SrYAu2 (P4/mmm); r2SCAN meta-GGA; Fermi-level DOS projected onto Sr 4d orbitals (per eV per Sr atom) 0.84; Fermi-level DOS projected onto Y 4d orbitals (per eV per Y atom) 0.92; Fermi-level DOS projected onto Au 5d orbitals (per eV per Au atom) 0.085
Sc-Ti-Ni compound Sc₆Ti₇Ni₁₆ (Fm3̄m); r2SCAN meta-GGA; Fermi-level DOS projected onto Sc 3d orbitals (per eV per Sc atom) 0.25; Fermi-level DOS projected onto Ti 3d orbitals (per eV per Ti atom) 0.42; Fermi-level DOS projected onto Ni 3d orbitals (per eV per Ni atom) 0.25
Sc-Mo-Bi compound Sc₆MoBi₂ (P6̄2m); r2SCAN meta-GGA; Fermi-level DOS projected onto Sc 3d orbitals (per eV per Sc atom) 0.48; Fermi-level DOS projected onto Mo 4d orbitals (per eV per Mo atom) 0.068; Fermi-level DOS projected onto Bi 6s orbitals (per eV per Bi atom) 0.005; Fermi-level DOS projected onto Bi 6p orbitals (per eV per Bi atom) 0.046
Sc3Ir2Ga3 (P-62m); r2SCAN meta-GGA; Fermi-level DOS projected onto Sc 3d orbitals (per eV per Sc atom) 0.43; Fermi-level DOS projected onto Ir 5d orbitals (per eV per Ir atom) 0.37; Fermi-level DOS projected onto Ga 4s orbitals (per eV per Ga atom) 0.027; Fermi-level DOS projected onto Ga 4p orbitals (per eV per Ga atom) 0.46
Fe-Co-Ir compound FeCo₂Ir (P4/mmm); r2SCAN meta-GGA; Fermi-level DOS projected onto Fe 3d orbitals (per eV per Fe atom) 0.65; Fermi-level DOS projected onto Co 3d orbitals (per eV per Co atom) 0.53; Fermi-level DOS projected onto Ir 5d orbitals (per eV per Ir atom) 0.65
Co-Pt-Zn compound CoPt₅Zn₄ (P4/mmm); r2SCAN meta-GGA; Fermi-level DOS projected onto Co 3d orbitals (per eV per Co atom) 0.94; Fermi-level DOS projected onto Pt 5d orbitals (per eV per Pt atom) 0.20; Fermi-level DOS projected onto Zn 3d orbitals (per eV per Zn atom) 0.008
Ga-Al compound GaAl₄ (R3̄m); r2SCAN meta-GGA; Fermi-level DOS projected onto Ga 4s orbitals (per eV per Ga atom) 0.14; Fermi-level DOS projected onto Ga 4p orbitals (per eV per Ga atom) 0.26; Fermi-level DOS projected onto Al 3p orbitals (per eV per Al atom) 0.25
Mg-Hf-Zr compound Mg₂HfZr₄ (Cmmm); r2SCAN meta-GGA; Fermi-level DOS projected onto Hf 5d orbitals (per eV per Hf atom) 1.00; Fermi-level DOS projected onto Zr 4d orbitals (per eV per Zr atom) 1.11
Sc-Mg-In compound Sc₅MgIn₂ (Amm2); r2SCAN meta-GGA; Fermi-level DOS projected onto Sc 3d orbitals (per eV per Sc atom) 0.99; Fermi-level DOS projected onto In 5s orbitals (per eV per In atom) 0.009; Fermi-level DOS projected onto In 5p orbitals (per eV per In atom) 0.21
Zr-Ti-Fe compound ZrTiFe₂ (P4/mmm); r2SCAN meta-GGA; Fermi-level DOS projected onto Zr 4d orbitals (per eV per Zr atom) 0.43; Fermi-level DOS projected onto Ti 3d orbitals (per eV per Ti atom) 0.50; Fermi-level DOS projected onto Fe 3d orbitals (per eV per Fe atom) 0.87
barium chromium nitride Ba₂CrN₃ (Cmcm); r2SCAN meta-GGA; Fermi-level DOS projected onto Ba 5d orbitals (per eV per Ba atom) 0.28; Fermi-level DOS projected onto Cr 3d orbitals (per eV per Cr atom) 0.80; Fermi-level DOS projected onto N 2p orbitals (per eV per N atom) 0.15
silver nickel oxide Ag₂Ni₂O₅ (Fmmm); r2SCAN+U; Fermi-level DOS projected onto Ag 4d orbitals (per eV per Ag atom) 0.34; Fermi-level DOS projected onto Ni 3d orbitals (per eV per Ni atom) 0.15; Fermi-level DOS projected onto O 2p orbitals (per eV per O atom) 0.39
Sc4IrZn3 (P4/mmm); r2SCAN meta-GGA; Fermi-level DOS projected onto Sc 3d orbitals (per eV per Sc atom) 0.90; Fermi-level DOS projected onto Ir 5d orbitals (per eV per Ir atom) 0.40; Fermi-level DOS projected onto Zn 3d orbitals (per eV per Zn atom) 0.020
titanium copper carbide Ti₆CuC₄ (Cmcm); r2SCAN meta-GGA; Fermi-level DOS projected onto Ti 3d orbitals (per eV per Ti atom) 0.53; Fermi-level DOS projected onto Cu 3d orbitals (per eV per Cu atom) 0.15; Fermi-level DOS projected onto C 2p orbitals (per eV per C atom) 0.071
Sr₃SbSe₄ (I4/mmm); r2SCAN+rVV10; Fermi-level DOS projected onto Sr 4d orbitals (per eV per Sr atom) 0.006; Fermi-level DOS projected onto Sb 5s orbitals (per eV per Sb atom) 0.017; Fermi-level DOS projected onto Sb 5p orbitals (per eV per Sb atom) 0.58; Fermi-level DOS projected onto Se 4p orbitals (per eV per Se atom) 0.048
La5Zn2Ga (I4/mcm); r2SCAN meta-GGA; Fermi-level DOS projected onto La 5d orbitals (per eV per La atom) 0.98; Fermi-level DOS projected onto La 4f orbitals (per eV per La atom) 0.10; Fermi-level DOS projected onto Zn 3d orbitals (per eV per Zn atom) 0.013; Fermi-level DOS projected onto Ga 4s orbitals (per eV per Ga atom) 0.019; Fermi-level DOS projected onto Ga 4p orbitals (per eV per Ga atom) 0.44
Mn-Rh compound Mn₅Rh (Amm2); r2SCAN meta-GGA; Fermi-level DOS projected onto Mn 3d orbitals (per eV per Mn atom) 0.47; Fermi-level DOS projected onto Rh 4d orbitals (per eV per Rh atom) 0.35
Zr-Zn-In compound Zr₂ZnIn (P4/mmm); r2SCAN meta-GGA; Fermi-level DOS projected onto Zr 4d orbitals (per eV per Zr atom) 1.42; Fermi-level DOS projected onto Zn 3d orbitals (per eV per Zn atom) 0.025; Fermi-level DOS projected onto In 5s orbitals (per eV per In atom) 0.019; Fermi-level DOS projected onto In 5p orbitals (per eV per In atom) 0.31
NbVCu2Si4 (P4mm); r2SCAN meta-GGA; Fermi-level DOS projected onto Nb 4d orbitals (per eV per Nb atom) 0.42; Fermi-level DOS projected onto V 3d orbitals (per eV per V atom) 0.59; Fermi-level DOS projected onto Cu 3d orbitals (per eV per Cu atom) 0.025; Fermi-level DOS projected onto Si 3p orbitals (per eV per Si atom) 0.036
Ta-Cr compound Ta₄Cr (I4/m); r2SCAN meta-GGA; Fermi-level DOS projected onto Ta 5d orbitals (per eV per Ta atom) 0.91; Fermi-level DOS projected onto Cr 3d orbitals (per eV per Cr atom) 0.82
La-Sc-Au-Ga compound LaScAu₂Ga₂ (P3̄m1); r2SCAN meta-GGA; Fermi-level DOS projected onto La 5d orbitals (per eV per La atom) 0.67; Fermi-level DOS projected onto La 4f orbitals (per eV per La atom) 0.062; Fermi-level DOS projected onto Sc 3d orbitals (per eV per Sc atom) 0.43; Fermi-level DOS projected onto Au 5d orbitals (per eV per Au atom) 0.069; Fermi-level DOS projected onto Ga 4s orbitals (per eV per Ga atom) 0.011; Fermi-level DOS projected onto Ga 4p orbitals (per eV per Ga atom) 0.29
Mo-Ni-Pd compound MoNi₆Pd (P4/mmm); r2SCAN meta-GGA; Fermi-level DOS projected onto Mo 4d orbitals (per eV per Mo atom) 0.59; Fermi-level DOS projected onto Ni 3d orbitals (per eV per Ni atom) 0.51; Fermi-level DOS projected onto Pd 4d orbitals (per eV per Pd atom) 0.47
Ta-V-Sn compound Ta₃V₈Sn (P3m1); r2SCAN meta-GGA; Fermi-level DOS projected onto Ta 5d orbitals (per eV per Ta atom) 0.55; Fermi-level DOS projected onto V 3d orbitals (per eV per V atom) 0.89; Fermi-level DOS projected onto Sn 5s orbitals (per eV per Sn atom) 0.014; Fermi-level DOS projected onto Sn 5p orbitals (per eV per Sn atom) 0.14
Hf-Pt compound HfPt₇ (I4/mmm); r2SCAN meta-GGA; Fermi-level DOS projected onto Hf 5d orbitals (per eV per Hf atom) 0.12; Fermi-level DOS projected onto Pt 5d orbitals (per eV per Pt atom) 0.96